Calculations on hexagonal indium scandium oxide InScO₃ (space group P6₃/mmc) with GGA-PBE yield a calculated electronic band gap of 2.20 eV.
Calculations on trigonal indium gallium phosphide InGa₂P₃ (space group P3m1) (constrained to the InGa₂As₃ lattice) with GGA-PBEsol yield a G_H of 38.25 GPa, an E_VRH of 88.05 GPa, an elastic tensor component C11 of 95.76 GPa, an elastic tensor component C12 of 17.02 GPa and an elastic tensor component C13 of 11.29 GPa.
Calculations on trigonal Se7 Te1 W4 (space group P3m1) (+1% isotropic strain within the (0001) plane) with PET-OMAD-S+D3(BJ) (machine-learned potential) yield a total energy per atom referenced to zero strain of 2.779 meV/atom and a mean in-plane stress σ_∥ (positive = tensile) of 2.303 GPa.
Calculations on tetragonal lead carbide PbC₃ (space group P4̄m2) with PET-OMAD-S (machine-learned potential) yield a formation enthalpy of 1.63 eV/atom.